α-YSF, neutral sulfur vacancy defect, at the S-rich extreme by DFT-r2SCAN → E_f 3.91 eV
BaFe2As2 (space group I4/mmm), neutral arsenic vacancy defect, at the As-rich extreme by DFT-r2SCAN → E_f 3.58 eV
YNiGe3 (space group Cmmm), neutral nickel vacancy defect, at the Ni-rich extreme by DFT-r2SCAN → E_f 1.02 eV
Sc3SeS3 (space group I4_132), neutral sulfur vacancy defect, at the S-rich extreme by DFT-r2SCAN → E_f 4.61 eV